Crystal; Symmetry; Functional; Remark; E_f [eV per atom]
Zr₃HfO₈; R3̄m; PBEsol; doubtful: it includes the strain energy of another functional's geometry; -3.5